| compound | symmetry | system | theory | result | measured |
|---|---|---|---|---|---|
| La₃Y₃TaNbO₁₄ | #1 | - | GGA-PBEsol | lattice constant a 6.500 Å; lattice constant b 6.520 Å; lattice constant c 7.605 Å; density 6.497 g/cm³; mean distance to the nearest neighbour 2.098 Å; shortest distance from O to its first shell of neighbours 1.962 Å | - |
| Sm8FeCd3 | P63mc | - | GGA-PBE | lattice constant a 10.50 Å; lattice constant c 7.182 Å | - |
| YRh₂ | #227 | - | GGA-PBEsol | lattice constant a 7.447 Å; density 9.478 g/cm³; mean distance to the nearest neighbour 2.785 Å; shortest distance from Y to its first shell of neighbours 3.088 Å; longest distance from Y to its first shell of neighbours 3.225 Å | a = 7.488 Å (C15 Cu2Mg type) |
| HfMoS₅ | #107 | at a pressure of 2 GPa | GGA-PBE | lattice constant a 6.464 Å; lattice constant c 11.26 Å; density 3.068 g/cm³; mean distance to the nearest neighbour 2.269 Å; shortest distance from S to its first shell of neighbours 2.192 Å; longest distance from S to its first shell of neighbours 2.411 Å | - |
| ordered Hf₀.₅Zr₀.₅N | #164 | - | r2SCAN meta-GGA | lattice constant a 3.160 Å; lattice constant c 10.90 Å; density 10.49 g/cm³; mean distance to the nearest neighbour 2.269 Å; shortest distance from N to its first shell of neighbours 2.258 Å; longest distance from N to its first shell of neighbours 2.297 Å | - |
| SrNiSnH | #129 | - | DFT-LDA | lattice constant a 4.277 Å; lattice constant c 7.910 Å; density 6.105 g/cm³; mean distance to the nearest neighbour 2.459 Å; shortest distance from Ni to its first shell of neighbours 2.471 Å; longest distance from Ni to its first shell of neighbours 2.471 Å | - |
| La₂TiGaO₆ | #123 | - | GGA-PBEsol | lattice constant a 3.887 Å; lattice constant c 7.793 Å; density 6.930 g/cm³; mean distance to the nearest neighbour 2.096 Å; shortest distance from Ti to its first shell of neighbours 1.943 Å; longest distance from Ti to its first shell of neighbours 1.969 Å | - |
| SrZrC₂I₂ | #8 | - | PBE+D3(BJ) | lattice constant a 7.242 Å; lattice constant b 3.857 Å; lattice constant c 10.42 Å; density 5.218 g/cm³; mean distance to the nearest neighbour 2.274 Å; β of the conventional cell 93.29 ° | - |
| YCd₄PO₄ | #123 | ε_biax = +1.6% in the (001) plane | GGA-PBE | lattice constant a 4.732 Å; lattice constant c 7.722 Å; density 6.084 g/cm³; mean distance to the nearest neighbour 2.328 Å; shortest distance from O to its first shell of neighbours 2.223 Å; longest distance from O to its first shell of neighbours 2.367 Å | - |
| TaNbO₅ | #6 | -1% uniaxial deformation along [001] | DFT-LDA | lattice constant a 3.799 Å; lattice constant b 3.809 Å; lattice constant c 6.646 Å; density 6.310 g/cm³; longest distance from O to its first shell of neighbours 2.220 Å; mean transverse strain 0.509 % | - |
| arsenic triselenide | - | sheet, uniaxial strain of +2.4% in the sheet plane, transverse to the shortest primitive vector | GGA-PBE | lattice constant a 3.764 Å; lattice constant b 9.940 Å; mean distance to the nearest neighbour 2.520 Å; height between the outermost atoms 5.705 Å; shortest distance from Se to its first shell of neighbours 2.426 Å; longest distance from Se to its first shell of neighbours 2.827 Å | - |
| AuCu₃Ge₄ | #10 | -3% uniaxial deformation along [100] | GGA-PBEsol | lattice constant a 4.885 Å; lattice constant b 3.938 Å; lattice constant c 6.621 Å; density 8.841 g/cm³; mean distance to the nearest neighbour 2.460 Å; shortest distance from Ge to its first shell of neighbours 2.444 Å | - |
| ordered Ni₃Ge₀.₅Si₀.₅ | #123 | ε_biax = -1% in the (001) plane | GGA-PBEsol | lattice constant a 3.459 Å; lattice constant c 7.063 Å; density 8.899 g/cm³; mean distance to the nearest neighbour 2.442 Å; shortest distance from Si to its first shell of neighbours 2.440 Å; longest distance from Si to its first shell of neighbours 2.446 Å | - |
| HfTi₃Si₂Ge₂ | #6 | -2% uniaxial deformation along [100] | GGA-PBEsol | lattice constant a 4.999 Å; lattice constant b 3.723 Å; lattice constant c 6.685 Å; density 6.988 g/cm³; mean distance to the nearest neighbour 2.525 Å; shortest distance from Ti to its first shell of neighbours 2.530 Å | - |
| SnGe₂SeTe₂ | #44 | ε_biax = +2.4% in the (001) plane | GGA-PBE | lattice constant a 4.316 Å; lattice constant b 6.229 Å; lattice constant c 13.06 Å; density 5.657 g/cm³; mean distance to the nearest neighbour 2.848 Å; shortest distance from Ge to its first shell of neighbours 2.840 Å | - |
| KPdNiF5 | Imma | - | PBE+U | lattice constant a 6.151 Å; lattice constant b 7.401 Å; lattice constant c 10.70 Å | - |